[r2SCAN+rVV10] free-standing Hf0.5Zr0.5O2 slab (parent phase: polar orthorhombic Pca21, orientation: (011), cation layers: 6), polar axis c, Hf and Zr in alternate planes, 1×2 cell, with 1 × (O²⁻ added on the positive face and O²⁻ taken off on the negative face) per 75 Å² cell (remark: not checked against measurements; the bare film is only metastable): formation energy per surface charge pair, referenced to the bare film (negative values are favorable) = -2.248 eV, ionisation energy change ΔIE from the bare film (bulk band-edge reference, two-face average) = -0.61 eV
[r2SCAN+rVV10] a free-standing (101) film of 8 cation layers cut from polar orthorhombic (Pca21) HfO2, polar axis c, with 1 × (3 O replaced by 2 N) on each face per 36 Å² cell, faces named by its polarization as cut (remark: not checked against measurements; the film left that phase as it relaxed, and what it became depends on the search; the bare film is only metastable): energy of the substituted film plus released H2O minus that of the bare film plus consumed NH3, per 3 O replaced by 2 N = 4.057 eV
[PBEsol on r2SCAN+rVV10 geometries] free-standing ZrO2 slab (parent phase: polar orthorhombic Pca21, orientation: (101), cation layers: 8), polar axis c, with 2 × (F⁻ added on the positive face and O replaced by F on the negative face) per 37 Å² cell (remark: not checked against measurements; includes the effect of the field from its faces' net charge; the bare film is only metastable): per-pair energy of placing charges on the bare film's surfaces by reaction with HF and elimination of H2O (negative means energetically favourable) = -2.829 eV